DFT results

[Hf(C7H4O3)(H2O)6]²⁺(aq), square antiprismatic, singlet, ligand bound by 1 carboxyl O and 1 phenolic O; ligand, in any protonation state: salicylate by ωB97M-V/SMD//B3LYP-D4 with no outer waters => WBI(Hf–O), ligand phenolic group 0.75, Wiberg index of the hafnium–carboxyl oxygen bond 0.60, min. Hf–O(aqua) Wiberg bond order (WBO) 0.31, max Wiberg BO for Hf–aqua bonds 0.40